{"formula": "scandium aluminate (11-20) surface", "sg": "R3c, rhombohedral", "case": "5.1 Å thin film", "xc": "DFT (PBE)", "ionization energy [eV]": 6.34}
{"formula": "bismuth sulfide", "case": "antimony replacing sulfur (3-fold site) in a sheet, site fraction 1/18", "xc": "HSE06@PBE", "remark": "doubtful", "ionization energy [eV]": 5.86}
{"formula": "Cd2PI (11-20) surface", "sg": "R3m, rhombohedral", "case": "4.3 Å thin film", "xc": "PBE+D3", "ionization energy [eV]": 5.47}
{"formula": "Al2Ga3As5 (010) surface", "sg": "Cm, monoclinic", "case": "8.1 Å thin film", "xc": "DFT (PBEsol)", "ionization energy [eV]": 5.16}
{"formula": "zinc-blende SiGe (110) surface", "case": "H-passivated thin film, t = 9.9 Å", "xc": "DFT-LDA", "ionization energy [eV]": 4.31}
{"formula": "BiSbSeTe2", "sg": "C2/m, monoclinic", "case": "freestanding sheet, 2 ML", "xc": "PBE+D3", "ionization energy [eV]": 5.00}
{"formula": "indium(I) bromide", "sg": "Cmcm, orthorhombic", "case": "freestanding sheet, 3 ML", "xc": "PBE0@PBE", "ionization energy [eV]": 5.07}
{"formula": "PtSnSe4", "case": "freestanding sheet, in-plane strain εxx = εyy = -2%", "xc": "hybrid DFT (HSE06)", "ionization energy [eV]": 5.84}
{"formula": "CrNaSe2 (11-20) surface", "sg": "R-3m, rhombohedral", "case": "7.4 Å thin film", "xc": "PBEsol+U", "ionization energy [eV]": 4.53}
{"formula": "ReIrLi2O6 (11-20) surface", "sg": "R-3, rhombohedral", "case": "5.1 Å thin film", "xc": "DFT (PBE)", "ionization energy [eV]": 4.97}
{"formula": "cinnabar CdTe", "sg": "P3121", "case": "(10-10) surface, 5.2 Å film", "xc": "DFT (PBEsol)", "ionization energy [eV]": 5.37, "experiment": "CdTe (F-43m): ionisation energy = 5.7 eV"}
{"formula": "indium phosphide", "case": "film with its surfaces parallel to the (110) planes, with a thickness of about 8 Å", "xc": "hybrid DFT (HSE06)", "ionization energy [eV]": 5.64}
{"formula": "LaSbTe (100) surface", "sg": "P4/nmm, tetragonal", "case": "4.4 Å thin film", "xc": "DFT (PBEsol)", "ionization energy [eV]": 4.80}
{"formula": "GaTeCl", "case": "tin replacing gallium in a sheet, site fraction 1/12", "xc": "DFT-LDA", "ionization energy [eV]": 5.39}
{"formula": "SnSiO4", "sg": "P21/c", "case": "(010) surface, 4.6 Å film", "xc": "PBEsol+D3", "ionization energy [eV]": 7.92}
{"formula": "alpha-quartz silica (0001) surface", "sg": "P3_221, trigonal", "case": "7.3 Å thin film", "xc": "LAK", "ionization energy [eV]": 8.80, "experiment": "SiO2 (amorphous): ionisation energy = 9.4 eV"}